Computed values

According to r2SCAN, La₂Pd₄Au₂Ge (I4/mmm) has a bulk resistivity times mean free path along the axis where the product is largest of 20.7 ×10⁻¹⁶ Ω m².
According to r2SCAN, SrZn₂Ga₅ (Immm) has a bulk resistivity times mean free path along the axis where the product is largest of 31.4 ×10⁻¹⁶ Ω m².
At the r2SCAN level, Mg₂Zn₃Ge (R3̄m) shows a bulk resistivity times mean free path along the axis where the product is largest of 13.2 ×10⁻¹⁶ Ω m².
At the r2SCAN level, Cr₃Se₂S₂ (C2/m) shows a bulk resistivity times mean free path along the axis where the product is largest of 83.9 ×10⁻¹⁶ Ω m² and a current spin polarization of 100 %.
At the r2SCAN level, Ru₂SiB₂ (I4/mmm) shows a bulk resistivity times mean free path along the axis where the product is largest of 41.7 ×10⁻¹⁶ Ω m².
According to r2SCAN, Ca₂Mg₃Pd (R3̄m) has a bulk resistivity times mean free path along the axis where the product is largest of 14.6 ×10⁻¹⁶ Ω m².
At the r2SCAN level, MnFe₃B₄ (Pmm2) shows a bulk resistivity times mean free path along the axis where the product is largest of 15.7 ×10⁻¹⁶ Ω m² and a current spin polarization of 31 %.
At the r2SCAN level, LaSc₂ (P3̄m1) shows a bulk resistivity times mean free path along the axis where the product is largest of 34.3 ×10⁻¹⁶ Ω m² and a current spin polarization of 46 %.
At the r2SCAN level, YHfCu₂Ga₂ (P6̄m2) shows a bulk resistivity times mean free path along the axis where the product is largest of 23.8 ×10⁻¹⁶ Ω m² and a current spin polarization of -3 %.
At the r2SCAN level, ZrNi₃ (R3̄m) shows a bulk resistivity times mean free path along the axis where the product is largest of 48.5 ×10⁻¹⁶ Ω m².
At the r2SCAN level, BaTiIr (P4/nmm) shows a bulk resistivity times mean free path along the axis where the product is largest of 109 ×10⁻¹⁶ Ω m².
At the r2SCAN level, Sc₂ZrRh (P4/mmm) shows a bulk resistivity times mean free path along the axis where the product is largest of 19.8 ×10⁻¹⁶ Ω m².
At the r2SCAN level, Hf3Zr3MnBi2 (P-62m) shows a bulk resistivity times mean free path along the axis where the product is largest of 166 ×10⁻¹⁶ Ω m².
According to r2SCAN, Ba₂Pt₅Ga₄ (Fmmm) has a bulk resistivity times mean free path along the axis where the product is largest of 51.0 ×10⁻¹⁶ Ω m².
At the r2SCAN level, Sc₂Cr₂Ge₂C (I4/mmm) shows a bulk resistivity times mean free path along the axis where the product is largest of 37.7 ×10⁻¹⁶ Ω m².
According to r2SCAN, VRh8 (I4/mmm) has a bulk resistivity times mean free path along the axis where the product is largest of 9.24 ×10⁻¹⁶ Ω m².
At the r2SCAN level, Ti₂Ni₂Ir₂GaAl (P4̄m2) shows a bulk resistivity times mean free path along the axis where the product is largest of 43.4 ×10⁻¹⁶ Ω m².
According to r2SCAN, ScHf₂Ga₉ (P4/mmm) has a bulk resistivity times mean free path along the axis where the product is largest of 12.9 ×10⁻¹⁶ Ω m².
At the r2SCAN level, MgNi₂Cu₃ (P6/mmm) shows a bulk resistivity times mean free path along the axis where the product is largest of 13.6 ×10⁻¹⁶ Ω m².
At the r2SCAN level, V₃Mn₂ (P4/mmm) shows a bulk resistivity times mean free path along the axis where the product is largest of 26.1 ×10⁻¹⁶ Ω m² and a current spin polarization of -15 %.
According to r2SCAN, Cu₆GaGe (Pmm2) has a bulk resistivity times mean free path along the axis where the product is largest of 10.4 ×10⁻¹⁶ Ω m².
At the r2SCAN level, CaPdAs (P6̄m2) shows a bulk resistivity times mean free path along the axis where the product is largest of 20.7 ×10⁻¹⁶ Ω m².
At the r2SCAN level, Fe₇B₃ (P6₃mc) shows a bulk resistivity times mean free path along the axis where the product is largest of 24.2 ×10⁻¹⁶ Ω m² and a current spin polarization of 68 %.
At the r2SCAN level, ZrCo2Si2 (I4/mmm) shows a bulk resistivity times mean free path along the axis where the product is largest of 17.0 ×10⁻¹⁶ Ω m².